Computed values

compound, symmetry, theory, heat of formation [eV per atom]
Cs2CuH4F10, P2_1/c, r²SCAN, -2.0
C10H13N3O, P-1, r2SCAN+rVV10, -0.1
AgCuPd2F8 (silver copper palladium fluoride), C2/m, r2SCAN+U, -1.5
CsGeBrF2, P2_1/m, r2SCAN+rVV10, -2.2
Hf-Fe-Co compound Hf6FeCo5, Immm, r²SCAN, -0.4
K2CePd3S6 (potassium cerium palladium sulfide), Fmmm, r2SCAN+rVV10, -1.2
CaReF6 (calcium rhenium fluoride), R-3, r²SCAN, -3.1
Ca-Pt-Zn compound Ca3Pt5Zn6, Pmmn, r²SCAN, -0.8